compound; case; functional; remark; mean Bader charge before the modification (lifted surface Ti bonded to 3 S of the added atoms) [e]; mean Bader charge after the modification (lifted surface Ti bonded to 3 S of the added atoms) [e]; mean length of the intact back bonds to O before the modification (lifted surface Ti bonded to 3 S of the added atoms) [Å]; mean length of the intact back bonds to O after the modification (lifted surface Ti bonded to 3 S of the added atoms) [Å]
initially bare tetragonal SrTiO3(001), TiO2-ended, after replacing 14.9 O per nm² by S; lateral cell area of 1.21 nm²; r²SCAN+rVV10; a rebuilt layer, which a real surface needn't reach; 2.29; 1.93; 1.863; 1.795